First-principles data

We ran r2SCAN on the substitutional-interstitial Cu-C pair (Cu on the Rh site) in rhodium (Rh) (space group Fm3̄m, cubic) (108-site supercell, pair separation 3.32 Å, 3 common host neighbors, C coordinated by 6 Rh) and found that its shortest C-Rh distance is 2.00 Å.